First-principles data

Q: What does PBEsol + Landauer transport give for O in the Σ11 (332) symmetric grain boundary with a [1-10] tilt axis in bcc Mo (at interstitial sites, 4.3 atoms nm⁻² of solute) (remark: the same calculation in r2SCAN missed its lab check on pure metals' clean boundaries; may not be converged)?
A: The added area-specific resistance vs. the undoped boundary is 0.359 fΩ m², the Sharvin-corrected specific resistance is 1.24 fΩ m², the mean electron reflection probability is 60.8 % and the Landauer conductance per unit area is 0.4884 ×10¹⁵ S/m².

Task: estimate the PBEsol + Landauer transport result for F at the (10-11)[1-210] symmetric tilt grain boundary in hcp Ru (substituting for Ru, 2.53 solute atoms per nm²) (remark: the same calculation in r2SCAN missed its lab check on pure metals' clean boundaries).
Answer: added area-specific resistance vs. the undoped boundary 0.364 fΩ m², Sharvin-corrected specific resistance 0.647 fΩ m², mean electron reflection probability 51.1 % and Landauer conductance per unit area 0.7903 ×10¹⁵ S/m²